DFT results

O vacancy in Ti3AlC(001)/m-HfO2(001)/Ti3AlC(001), N = 7.5×10¹³ cm⁻², m-HfO2 site coordinated to 3 Hf, 4.9 Å from the electrode's outermost plane at interface 2 / DFT (r2SCAN) (remark: one site in one model) / defect charge state with E_F aligned to the electrode Fermi level: 0.00 e / defect-to-electrode electron transfer (Bader charge analysis): 0.02 / smallest Hf-Hf separation across the vacancy: 3.33 angstrom
substrate-free HfO2 film with a thickness of 8 cation layers, cut parallel to the (101) plane of the polar Pca21 crystal, P along c, 1 Cl⁻ added to the P+ surface and 1 H⁺ to the P− surface per 36 Å² / r2SCAN+rVV10 (remark: not checked against measurements) / average bond length in cation layer 7 from the positive polar surface: 2.124 angstrom / average bond length in cation layer 8 from the positive polar surface: 2.065 angstrom
Sb in place of one Co atom in the top plane of the ferromagnetic Co(0001) surface / RPBE on rescaled rev-vdW-DF2 geometries (remark: the same calculation in rev-vdW-DF2 missed its lab check on pure metals) / substitution energy of Sb for Co (Sb referenced to gas-phase SbH3 minus 3/2 H2, Co to ferromagnetic bulk Co): -2.30 eV / ΔE_seg (this site minus the equivalent site at 4.0 Å depth): -2.07 eV
one F atom replacing one O atom in amorphous In-Ga-Zn oxide (In:Ga:Zn atomic ratio 3:1:2), at an O site with original Zn–O bonds of 1.96 and 2.05 Å and In–O bonds of 2.11 and 2.31 Å / DFT (r2SCAN) (remark: a learned potential made the glass; not checked against measurements; one site in one model; in a larger cell the conduction band may take its electrons) / transition level (-/+) below E_c: -1.11 eV
corundum (Al2O3), point defect Ge_Al, charge 0, spin 1/2, about C3 symmetry, nucleus: O with 3 Al at 1.85 to 1.97 Å and 1 Ge at 2.12 Å, 2.12 Å from the atom with the most spin, mean of 3 alike / hybrid DFT (HSE06) (remark: this charge is never the stable one) / site-projected net spin of p character (PAW sphere): 0.046 electrons
cleavage of the SiH-Si bond beneath the dimer of the H-capped Si9 cage model of Si(100) by OH⁻ in water, 1 M etchant, 3 more waters treated explicitly, associative channel / ωB97M-V/SMD//B3LYP-D4 (remark: this method missed its lab check) / electronic energy of the product complex relative to the isolated reactants: -118.3 kJ mol⁻¹
otherwise clean germanium(001)-2×1, strained by +1.5% in-plane, reaction BH2* → BH* + H* (decomposition of an adsorbed fragment; the group's H moves to a surface Ge atom that is three or more bonds from its site, and its B atom bonds to a surface Ge atom that is bonded to its site) at the two atoms of one dimer (Ge-BH2 and Ge-H), 2.64 nm² supercell / rev-vdW-DF2//r2SCAN+rVV10 (remark: not checked against measurements; the surface rearranged as it relaxed) / reaction energy: 0.59 eV / reaction energy to the product at the most stable site found: 0.23 eV
RhSi (Pnma), (101)-oriented surface, outer planes as cut: Rh2/Rh2/Si/Si at depths of 0.0/1.7/1.9/2.4 Å, axes: 5.6 × 3.1 × 6.4 Å / optB88-vdW//rev-vdW-DF2 (remark: not checked against measurements) / work function Φ: 4.65 eV